{"formula": "Mn-Fe compound Mn3Fe", "sg": "Pmmm, orthorhombic", "case": "(001)-oriented surface", "xc": "r²SCAN", "surface energy [J/m2]": 1.74}
{"formula": "Rh5Ga2As", "sg": "Pbam", "case": "(201) surface", "xc": "the study of adsorption in HSE06 (starting from r²SCAN's structures)", "adsorption energy of H by HSE06 [eV]": -0.82, "adsorption energy of CO by HSE06 [eV]": -2.031, "adsorption energy of H less that of CO by HSE06 [eV]": 1.21}
{"formula": "cerium rhodium boride (CeRh3B)", "sg": "Pm-3m, cubic", "case": "(100)-oriented surface", "xc": "r²SCAN", "adsorption energy of H by r2SCAN [eV]": -0.96, "adsorption energy of S by r2SCAN [eV]": -2.975, "adsorption energy of H less that of S by r2SCAN [eV]": 2.02}
{"formula": "Sr-Ag-Sn compound SrAg2Sn2", "sg": "I4/mmm, tetragonal", "case": "(101)-oriented surface", "xc": "r²SCAN+rVV10", "work function [eV]": 3.37}